First-principles data

Calculations on the Co_{Si} defect in zinc blende carborundum (charge-state-specific ground-state geometry) with r2SCAN meta-GGA (remark: not checked against measurements) yield an Ω_rel for q = +1 with EF at the valence-band maximum of -0.3 Å3, a relaxation volume in charge state +1 with the Fermi level at the conduction band minimum of -0.8 Å3, a strain derivative of the defect formation energy, dE_f/dε, for biaxial tension in the (001) plane, q = +1, EF at the VBM of 6 meV/% and a formation energy strain slope, uniaxial tension ∥ [110], q = +1, EF − E_VBM = 0 of 3 meV/%.
Calculations on the reaction AsH3 → AsH2* + H* (with the H going to the surface's N or O, opening one of the surface's Si-N bonds) on amorphous Si2N2O with 1.7 NH2, 3.4 OH and 3.4 NH per nm² (1.18 nm² cell, gas at 10 Pa) with transition-state theory on optB88-vdW//r²SCAN+rVV10 (remark: r2SCAN+rVV10 missed its lab check on sticking probabilities; its edge-sharing tetrahedra may be unusually reactive; one patch of a glass that a learned potential made; the slab has a lower form) yield an Arrhenius Ea of the reaction from the adsorbed state at 250 °C of 1.82 eV, a decadic logarithm of the rate coefficient in s⁻¹ for reaction out of the adsorbed state at 250 °C of -6.1, a log10(k_rev/s⁻¹) at 250 °C of -2.7 and a base-10 logarithm of the per-site forward rate in s⁻¹ at 250 °C, assuming no reverse reaction of -14.1.
Calculations on an O atom (in HO2; bonded to O, and to 2 Hf of the surface) of reacted H2O2 (split into HO2 (on Hf) and H (on O)) on bare monoclinic HfO2(-111) (coverage 0.76 per nm²) with HSE06 ΔSCF on r²SCAN+rVV10 geometries (remark: not checked against measurements; other products may be lower; less sure, as electrons probably drifted into a level that the hole pulls down) yield an O 1s XPS chemical shift vs. O bonded to both H and O in the free H₂O₂ molecule of -3.39 eV.
With ωB97M-V//r²SCAN+rVV10, we obtain for the reaction Mo(CO)6 → Mo(CO)5* + CO at a full inhibitor layer of benzotriazole (bound by benzotriazole + NH2* → C6H4N3* + NH3; 3.4 per nm²), less one molecule per cell, on NH₂/NH-terminated amorphous Si₃N₄ (4.3 NH₂/nm², 4.3 NH/nm²) (cell footprint 1.16 nm²) (remark: not checked against measurements; its edge-sharing tetrahedra may be unusually reactive; one patch of a glass that a learned potential made; the slab has a lower form) an apparent activation energy relative to the separated reactants of 0.76 eV, an Ea from the adsorbed state of 1.54 eV, a shift of the transition-state energy by the inhibitor, inhibited less uninhibited surface, each at its best site of 0.19 eV, a reaction energy to the adsorbed products, relative to the separated reactants of 0.29 eV and a ΔE, separated reactants → separated products of 0.00 eV.
Calculations on the aqueous half-reaction [CrO2(OH)2] + 2 H2O + 3 H⁺ + 3 e⁻ ⇌ [Cr(OH)3(H2O)3] with r²SCAN-D4/SMD//B3LYP-D4 with no outer waters (remark: the same calculation in ωB97M-V/SMD missed its lab check; the method's mean absolute error on like measurements is 0.26 V) yield a standard electrode potential relative to the standard hydrogen electrode (SHE) of 0.64 V.
With r2SCAN meta-GGA, we obtain for a Zn atom (neighbours O at 1.96, 1.97, 1.97 and 1.98 Å; H at 2.09 Å; nearest metal Zn at 2.96 Å; 2.09 Å from the defect) at interstitial H (charge 0; as H on metal; nearest metals Zn at 1.8 Å, Zn at 2.1 Å, Ga at 2.4 Å, Zn at 2.4 Å and Zn at 2.9 Å) in non-crystalline In–Ga–Zn oxide with [In]:[Ga]:[Zn] = 1:1:4 (remark: a learned potential made the glass; this form is never the stable one in HSE06) an atomic s spin population ρs in the PAW sphere of -0.004 electrons, a l = 1 projected spin population in the atom's PAW augmentation sphere of -0.003 electrons and a d contribution to the atomic spin moment inside the PAW sphere of 0.018 electrons.
Calculations on Heusler LiIrGa₂ (r2SCAN-relaxed structure) with r²SCAN + SOC + Boltzmann transport with a constant relaxation time (remark: the same calculation in r2SCAN missed its lab check on Hall coefficients for a constant mean free path) yield an ordinary RH (295 K, B → 0) of 1.07 ×10⁻¹⁰ m³/C.
With HSE06 on r²SCAN geometries, we obtain for an In atom (neighbours O at 2.02, 2.06, 2.15, 2.15 and 2.34 Å; nearest metal Ga at 3.11 Å; 4.47 Å from the defect) at an O vacancy (charge +1; the missing O was bonded to 1 Ga and 3 Zn; nearest metals Ga at 1.8 Å, Zn at 2.5 Å, Zn at 2.5 Å, Zn at 2.7 Å and Zn at 3.7 Å) in amorphous InGaZnO4 of low density (5.24 g/cm³) (remark: a learned potential made the glass; this form is never the stable one in HSE06) an atomic s spin population ρs in the PAW sphere of 0.003 electrons, a l = 1 projected spin population in the atom's PAW augmentation sphere of 0.003 electrons and a d contribution to the atomic spin moment inside the PAW sphere of 0.001 electrons.
With optB88-vdW on rev-vdW-DF2 geometries, we obtain for an ordered monolayer of the amine C4H11N (R-NH2 → RNH2*, R = butyl) on bare monoclinic WO₃(001) substrate (areal density 3.69 nm⁻², 2-molecule supercell) (remark: not checked against measurements) an average reaction energy per adsorbate (uncoated surface and gas as reference, negative = favourable) of -2.01 eV.
With DLPNO-CCSD(T)/CBS//B3LYP-D4 plus ωB97M-V/SMD solvation with no outer waters, we obtain for Cu(CH₂N₅)(H₂O)(aq) + CH₂N₅⁻ = Cu(CH₂N₅)₂⁻ + H₂O (ligand, in any protonation state: 5-aminotetrazolate) (remark: the same calculation in ωB97M-V/SMD missed its lab check; the method's mean absolute error on like measurements is 9.5 log units) a log K for binding at 25 °C of 8.1.
With GGA-PBEsol, we obtain for a step kink (step edge ∥ [11̄1]) on the (110) surface of molybdenum (Im3̄m, #229) (Mo atom with coordination number 9 (cutoff 3.25 Å) on the unreconstructed (17 14 5̄) vicinal surface, kink spacing 11.7 Å, terrace width 9.1 Å) an outward relaxation perpendicular to the vicinal surface relative to the bulk-terminated position of -0.16 Å, a mean signed deviation of bond lengths from their bulk values of -1.9 % and a mean energy of the filled d states (EF set to zero) of -2.33 eV.
With r²SCAN+rVV10, we obtain for AlN (wurtzite), Zn content 12.5% and Sn content 12.5% of cation sites (stress-free, Al₃₆Zn₆Sn₆N₄₈ SQS supercell, one configuration) (remark: this method missed its lab check) an εxx^∞ (x ⊥ c) of 4.78 and an ion-clamped dielectric constant parallel to c of 5.04.
Calculations on the gas-phase DEA reaction IrI₄ + e⁻ → IrI₃⁻ + I with B2GP-PLYP-D3(BJ)//ωB97X-D3(BJ) (remark: not checked against measurements; a ground state's spin is unsure) yield a thermodynamic threshold energy at 0 K of -1.22 eV.
Calculations on cleavage fracture on (211) planes in magnesium monoxide (Fm3̄m, #225) with r2SCAN meta-GGA (remark: this method missed its lab check; leaves out plastic flow and lattice trapping) yield a mode I critical stress intensity factor from the Griffith criterion, minimized over crack-front directions of 1.24 MPa m^0.5 and a highest mode-I Griffith critical stress intensity KG among all crack-front directions of 1.26 MPa m^0.5.
Calculations on bis(diethylamino)silane adsorbed on a-SiO₂ slab with 4.1 surface OH per nm² (cell footprint 1.45 nm²) with transition-state theory on rev-vdW-DF2//r²SCAN+rVV10 (remark: not checked against measurements; one patch of a glass that a learned potential made; the reference surface relaxed to a lower form; the slab has a lower form) yield a kB T² d ln k_des/dT for molecular desorption at 250 °C of 1.02 eV, a decadic logarithm of the molecular desorption rate constant in s⁻¹ at 150 °C of 7.4, a decadic logarithm of the molecular desorption rate constant in s⁻¹ at 250 °C of 9.7, a decadic logarithm of the molecular desorption rate constant in s⁻¹ at 350 °C of 11.3 and a decadic logarithm of the molecular desorption rate constant in s⁻¹ at 450 °C of 12.4.
Calculations on a rhodium monosilicide(100) slab (Pnma, #62) (outer planes as cut: Rh2/Si/Si/Rh2 at depths of 0.0/1.0/1.8/2.8 Å, axes: 5.6 × 3.1 × 6.4 Å) with RPBE//rev-vdW-DF2 (remark: not checked against measurements) yield a surface formation energy (at mid-range chemical potentials) of 2.39 J/m^2.